DFT results

[r2SCAN+rVV10] Q³ α-cristobalite SiO2(101) surface (4.9 SiOH nm⁻²), band of the Si-O stretch of O bonded to La and Si (the higher in wavenumber of 2 such; one mode per cell) at the reacting site after the step La-O-H* + Hf(NMe2)4 → La-O-Hf(NMe2)3* + HNMe2 (earlier: LaCp3 binds at O-H and loses Cp as CpH, then H2O replaces the grafted group's Cp with OH, releasing CpH (twice)), 1.6 nm² cell (remark: such values missed their lab check in r2SCAN+rVV10; other bonds also changed, which the equation doesn't show; the product may have lower forms): harmonic wavenumber = 1037 cm-1, harmonic wavenumber with D in place of H = 1030 cm-1
[HSE06 on r2SCAN geometries] InGaZnO4 (amorphous, low density, 4.75 g/cm³), Ga atom (neighbours O at 1.83, 1.84, 1.89 and 1.92 Å; nearest metal In at 3.09 Å; 4.25 Å from the defect) at an O vacancy with one H 4.1 Å away (charge 0; as H on metal; the missing O was bonded to 1 In and 2 Ga; the metals nearest to the vacant site are In at 1.7 Å, Ga at 2.3 Å, Zn at 2.3 Å, Zn at 3.8 Å and Ga at 3.8 Å) (remark: not checked against measurements; a learned potential made the glass; this method's Ga and In couplings were 30 to 70% too small in two measured radicals; the isotropic part lacks core polarization; this form is never the stable one in HSE06): isotropic ⁶⁹Ga hyperfine coupling = 44.5 MHz, principal ⁶⁹Ga hyperfine value (smallest in size) = 41.7 MHz, principal ⁶⁹Ga hyperfine value (middle in size) = 41.9 MHz, principal ⁶⁹Ga hyperfine value (largest in size) = 49.8 MHz
[HSE06 ΔSCF] amorphous HfO2 on an amorphous InGa3Zn2O8 substrate, O atom (bonded to 1 H at 0.96 Å, 1 Zn at 1.99 Å, 1 In at 2.17 Å and 1 Hf at 2.36 Å; bonded to the added H; 0.1 Å into the amorphous InGa3Zn2O8 from the interface) at a Ga vacancy with added 2 H (charge +2; spin moment 1 μB; 2.3 Å into the amorphous InGa3Zn2O8 from the interface) in a stack (remark: atoms' shifts narrowly missed their lab check; one small model of the interface; the mean of any spin-split line; includes a wider rearrangement of the stack; an unsure alignment; atoms move off their sites; the passivant doesn't stay bonded at the defect): core-level O 1s binding-energy shift (relative to the same atom without the defect) = 2.43 eV
[r2SCAN with HSE06 band edges] t-hafnium oxide, Sc_Hf (remark: less sure for a partly filled d or f shell; the host's gap may be too narrow; this method missed its lab check): transition level above valence band (+1/-1) = 1.40 eV, transition level below conduction band (+1/-1) = 4.97 eV
[r2SCAN] amorphous 2:1:2 indium-gallium-zinc oxide, Zn atom (neighbours O at 2.03, 2.03 and 2.05 Å; H at 1.54 Å; nearest metal Zn at 2.67 Å; 1.54 Å from the defect) at an O vacancy with one H 2.2 Å away (charge -1; as H on metal; the missing O was bonded to 1 In and 3 Zn; the metals nearest to the vacant site are Zn at 1.5 Å, In at 1.9 Å, Zn at 2.4 Å, Zn at 2.5 Å and Zn at 3.7 Å) (remark: such values missed their lab check; a learned potential made the glass; metals trap two of the electrons, and in HSE06 such forms are almost never as stable as charge +1): quadrupole coupling C_Q of ⁶⁷Zn = -31.6 MHz, field-gradient asymmetry η = 0.77
[HSE06] rhombohedral lanthanum aluminate, Hf_Al-V_Al pair, in its lowest form at each charge (remark: rough, as the host's stress is far from linear; not checked against measurements): lowest principal value of the elastic dipole (positive if it expands the crystal) (charge -2, Fermi level at the valence band top) = 28.8 eV, middle principal value of the elastic dipole (positive if it expands the crystal) (charge -2, Fermi level at the valence band top) = 29.9 eV, highest principal value of the elastic dipole (positive if it expands the crystal) (charge -2, Fermi level at the valence band top) = 31.6 eV
[rev-vdW-DF2] Ti[N(CH3)2]4 adsorbed on the clean (111) surface of Pt, coverage 0.94 per nm², intact: shortest bond from adsorbate Ti to surface Pt = 2.75 Å
[rev-vdW-DF2//r2SCAN+rVV10] (2×1)-reconstructed Si(100) surface with each dimer atom capped by a single H, etch step (*Si)2(*SiH)SiH + F2(g) → (*Si)(*SiH)SiHF + *SiF (F2 breaking the Si-Si back bond; doped with P; P in place of a subsurface Si, two bonds from the site), 1.18 nm² cell (remark: not checked against measurements; a state is metallic, and so sensitive to the k-mesh; for very heavy doping, and the dopant's effect is uncertain by about 0.1 eV): reaction energy (from the separated reactants to the product) = -6.49 eV